Simulation summary

rigid-ion Morse (force field) gives Ba4 Ge3 O10 in No. 139 (-1.5% uniaxial strain parallel to [110]) a volume of 13 Å³ per atom.
r2SCAN+rVV10 gives Pt2 S4 Se2 Zr1 in No. 8 a volume of 22 Å³ per atom.
HSE gives WO3 in Pm-3m (+6.75% shear strain between [001] and [110]) (remark: doubtful) a lowest optical phonon frequency at Γ (imaginary shown as negative) of -355.5 cm⁻¹.
HSE gives HfZr2O6 in Cm a calculated lowest direct bandgap of 5.676 eV.
PBEsol+DMFT predicts that Ba2 Fe1 Li1 in No. 160 (remark: not the ground state) has a largest screened d-shell local moment in the paramagnetic phase of 2.754 μB and a maximum instantaneous local moment of a d shell of 2.820 μB.
PET-OMat-S (machine-learned potential) gives P2 Ru1 W1 in No. 194 an enthalpy of formation of -0.4 eV per atom.
PET-OMAD-S (machine-learned potential) gives Ge2 Mo1 Si2 Zr3 in No. 25 a volume of 17 Å³ per atom.
HSE gives HfRhPdCu in Pmmm a calculated E_gap of 0.0 eV.